Simulation summary

| crystal | symmetry | system | functional | theoretical band gap [eV] |
|---|---|---|---|---|
| PtNi$_3$Ge$_2$Si$_2$ | Pm | +3% uniaxial strain along [001] | r²SCAN | 0.00 |